Computed values

Within PBE, CrLaSe$_{3}$ (Pnma) is found to have a density ρ of 6.27 g/cc, a decomposition energy ΔE$_{d}$ (compound minus competing phases) of -8 meV atom⁻¹ and an atomisation energy per atom of 4.53 eV/atom. U2AlC2 (R-3m) was studied in r2SCAN, where its volume per atom equals 14.4 Å^3/atom. Within PBE, V$_{2}$MnN$_{3}$ (R$\bar{3}$m) is found to have an E$_{form}$ of -0.81 eV/atom. PdLa$_{2}$BaO$_{5}$ (P4/mbm) was studied in r²SCAN+rVV10, where its density ρ equals 7.18 g/cc, its decomposition energy ΔE$_{d}$ (compound minus competing phases) equals -36 meV atom⁻¹ and its atomisation energy per atom equals 6.22 eV/atom. Within HSE06, WNbKO$_{6}$ (Imma) is found to have a theoretical direct gap E$_{g}$^dir of 4.35 eV. SrNi2SiP3 (P42/mmc) was studied in r2SCAN, where its E$_{form}$ equals -0.61 eV/atom. Within r2SCAN, Li2ScGaO4 (I-4m2) is found to have a density ρ of 4.27 g/cc, a decomposition energy ΔE$_{d}$ (compound minus competing phases) of 60 meV atom⁻¹ and an atomisation energy per atom of 5.34 eV/atom. Within r²SCAN+U, Li2MnSnO4 (P2/c) is found to have a theoretical direct gap E$_{g}$^dir of 2.07 eV. Cs$_{2}$TeS$_{3}$ (Pnma) was studied in r²SCANh, where its volume per atom equals 43.3 Å^3/atom. orthorhombic MnSb$_{2}$S$_{4}$ was studied in r²SCAN+rVV10, where its E$_{form}$ equals -0.54 eV/atom. NiLa$_{2}$O$_{4}$ (I4/mmm) was studied in r²SCAN+U fit to orders, where its spin-wave bandwidth (total-energy mapping method) equals 128 meV, its Curie-Weiss temperature from energy mapping equals -580 K, its magnon velocity from energy mapping equals 52.8 km s⁻¹ and its mean-field Néel temperature T_N from energy mapping equals 506 K. As measured, NiLa2O4 (phase not stated) has a Curie-Weiss temperature of -500 K (approximate, from high-temperature Curie-Weiss region above 200 K). SnNbCo$_{2}$ (I4/mmm) was studied in r2SCAN, where its E$_{form}$ equals -0.08 eV/atom. Within r2SCAN, D022-Al$_{3}$Sc is found to have a density ρ of 2.97 g/cc, an atomisation energy per atom of 4.08 eV/atom and a D(E$_{F}$) of 0.47 per eV per atom. In experiments on Al3Sc (Pm-3m), the density is 3.032 g/cm³ (X-ray density). Within r²SCAN+rVV10, CaMg2AsP (P3m1) is found to have a density ρ of 2.91 g/cc, a decomposition energy ΔE$_{d}$ (compound minus competing phases) of 4 meV atom⁻¹ and an atomisation energy per atom of 3.63 eV/atom. Ta$_{2}$LiNaO$_{6}$ (P$\bar{3}$1m) was studied in r2SCAN, where its magnetization M equals 0.00 μ_B/atom. Within r²SCAN+rVV10, Li$_{2}$CsBr$_{3}$ (Cmc2$_{1}$) is found to have a magnetization M of 0.00 μ_B/atom. Within r2SCAN, TaTlTe$_{3}$ (P6$_{3}$/mmc) is found to have an E$_{form}$ of -0.33 eV/atom. Within r2SCAN, Co$_{2}$Ni$_{2}$Cs$_{4}$O$_{9}$ (P$\bar{3}$m1) is found to have an E$_{form}$ of -1.29 eV/atom. Mn$_{2}$LiCsP$_{2}$ (P4/nmm) was studied in r²SCAN+rVV10, where its density ρ equals 4.07 g/cc, its decomposition energy ΔE$_{d}$ (compound minus competing phases) equals 6 meV atom⁻¹ and its atomisation energy per atom equals 3.45 eV/atom. RhCoLiSb (P4/nmm) was studied in r2SCAN, where its E$_{form}$ equals -0.32 eV/atom. Within LDA, Zr$_{2}$Ca$_{2}$SrO$_{7}$ (Cmc2$_{1}$) (compare: mixture) is found to have a V$_{0}$ (LDA) of 13.30 Å^3/atom and a LDA formation energy of -3.586 eV/atom. Within r²SCAN+rVV10, NbCsCl$_{3}$ (P$\bar{6}$m2) is found to have a volume per atom of 27.2 Å^3/atom. KSbF$_{6}$ (Ccce) was studied in r2SCAN, where its volume per atom equals 16.6 Å^3/atom. Within PBEsol, harmonic, Sc5Ga13 (Cmmm) is found to have a lowest zone-centre optic phonon wavenumber calculated with PBEsol (negative when imaginary) of 48 cm^-1, a highest zone-centre vibrational frequency in PBEsol neglecting LO–TO splitting of 269 cm^-1, a minimum phonon wavenumber over wave vectors that double the unit cell (DFT-PBEsol, negative when imaginary) of 25 cm^-1, a most negative phonon frequency (PBEsol, 0 if no imaginary modes) of 0 cm^-1, a maximum phonon frequency (PBEsol) of 270 cm^-1 and a PBEsol mean phonon frequency ⟨ω⟩ of 157 cm^-1.